DFT results

crystal	symmetry	case	theory	remark	result
Be4ThN4	I41/amd, #141	-	r2SCAN meta-GGA	-	bulk modulus B_0 186 GPa
LiSc6HfTa2C6Cl6	C2/m, #12	-	r2SCAN meta-GGA	-	bulk modulus B_0 79 GPa
CaLaNi4	F-43m, #216	-	r2SCAN meta-GGA	-	theoretical density 7.34 g/cm^3; cohesive energy of the solid 4.31 eV/atom; Fermi-level density of states 0.955 per eV per atom
Bi2GeMoO8	P21/m, #11	-	r2SCAN meta-GGA	-	volume per atom 15.8 Å^3/atom
Li2Sr2Mg2SiTeSe2	P-3m1	-	r2SCAN meta-GGA	-	bulk modulus B_0 43 GPa
BiZrO4	P-1, #2	-	HSE06 hybrid DFT	-	theoretical smallest valence-to-conduction band separation at the same k-point 2.51 eV; theoretical band gap with SOC 2.51 eV; theoretical density 7.64 g/cm^3; formation energy ΔE_cp relative to the most competing phases 57 meV per atom
Sm3Ru4Ge13	Pm-3n, #223	-	r2SCAN meta-GGA	-	formation energy from the elements -0.43 eV/atom
RbAg2NbS4	I222	(101) surface	r2SCAN meta-GGA	perhaps lowered by a distortion	E_surf 0.18 J/m²